## cubic V-Zn compound V3Zn (Pm-3m)
DFT (PBEsol) results
magnetic moment per atom: 0.08 μB per atom

## MnS2 (Fmm2)
r²SCAN-L results
electronic density of states near the Fermi level (within about 0.2 eV): 0.714 states/eV per atom
⟨vF⟩: 2.101 10⁵ m/s
spin polarization near the Fermi level: -17.21 %
largest local spin magnetic moment μ_spin: 3.067 μ_B
experimental value: MnS2 (Pa-3): ordered moment 5 μB (for Mn, 4.2 K)

## monoclinic Ti-Pt-Al compound TiPt2Al5 (P2/m)
EAM (force field) results
frequency of the lowest Γ-point optical mode (negative values denote imaginary frequencies): 73.07 cm⁻¹

## hexagonal CsClF2 (P63/mmc)
DFT (PBEsol) results
average high-frequency dielectric constant: 2.104
static refractive index n(0) averaged over directions: 1.450
optical birefringence (extraordinary minus ordinary): 0.203

## Cu4CdAl (C2/m), on the lattice of Cu4ZnAl
PBEsol+D3(BJ) results
electronic density of states near the Fermi level (within about 0.2 eV): 0.264 states/eV per atom

## trigonal Nb-Mn-Co compound NbMn8Co3 (P3m1)
vdW-DF-C09 results
remark: doubtful: it includes the strain energy of another functional's geometry
heat of formation: 0.05 eV/atom

## orthorhombic niobium ruthenium iridium oxide (Nb2RuIrO8) (Imm2), +1.5% equibiaxial strain in (001)
MACE-MPA-0 (machine-learned potential) results
total energy per atom referenced to zero strain: 4.507 meV atom⁻¹
⟨σ∥⟩ (tension positive): 4.218 GPa

## tetragonal lithium beryllium tin selenide (Li2BeSnSe4) (I-4), at p = 1 GPa
r2SCAN meta-GGA results
calculated band gap Eg: 2.36 eV

## rhombohedral Pd-Au-Sn compound PdAuSn (R3m)
DFT (PBEsol) results
atomic volume: 20.1 Å3/atom

## Ti5Al6 (Cmmm)
r2SCAN meta-GGA results
density: 3.731 g/cc
average distance from each atom to its closest neighbor: 2.631 angstrom
a-axis lattice constant: 4.218 angstrom
unit-cell parameter b: 28.41 angstrom
c-axis length: 2.980 angstrom
average distance from the Al site to the atoms in its nearest-neighbour shell: 2.542 angstrom

## triclinic C6H23N3NiO7S (P-1)
B3LYP results
calculated band gap Eg: 4.70 eV

## trigonal ZrCaSeO6 (P312), at the lattice parameters of CaZrTeO6
r2SCAN meta-GGA results
K0: 81 GPa

## tetragonal BeMgSi2As4 (I-4), -1% equibiaxial strain in (001)
HSE06 hybrid DFT results
a-axis lattice constant: 5.510 angstrom
c-axis length: 10.97 angstrom
density: 3.880 g/cc
average distance from each atom to its closest neighbor: 2.337 angstrom
d_min(Mg–first shell): 2.531 angstrom
longest Mg–X distance (X = first-shell neighbor): 2.531 angstrom

## tetragonal Cr-Pt compound CrPt2 (I4/mmm)
DFT-LDA results
electronic density of states near the Fermi level (within about 0.4 eV): 0.778 states/eV per atom
largest local spin magnetic moment μ_spin: 1.725 μ_B

## tetragonal Ta-Co compound TaCo (P4/nmm)
BLYP results
remark: doubtful
heat of formation: -0.12 eV/atom

## C10H14O4Pt (P-1)
HSE06+D3 results
remark: doubtful
electron effective mass m*: 2.55 m₀